DFT results

## gaseous SiCl2BrI, name: bromodichloroiodosilane
ωB97M-V//ωB97X-D3(BJ) results
vertical ionization energy: 10.03 eV
first adiabatic ionization energy: 9.77 eV

## gaseous Al(iBu)3, name: triisobutylaluminium (TIBA)
B2GP-PLYP-D3(BJ)//ωB97X-D3(BJ) results
vertical ionization energy: 8.69 eV
first adiabatic ionization energy: 7.90 eV

## gaseous CuCl(C2Me2), name: (2-butyne)chlorocopper
ωB97M-V//ωB97X-D3(BJ) results
remark: not checked against measurements; the double hybrid and the other functionals disagree
vertical ionization energy: 8.95 eV
first adiabatic ionization energy: 8.89 eV

## gaseous YMeCl2, name: dichloro(methyl)yttrium
B2GP-PLYP-D3(BJ)//ωB97X-D3(BJ) results
remark: not checked against measurements
vertical ionization energy: 9.47 eV
first adiabatic ionization energy: 8.54 eV
electron affinity at the fixed neutral geometry: 1.09 eV
electron affinity (adiabatic): 1.24 eV
vertical detachment energy of the anion: 1.38 eV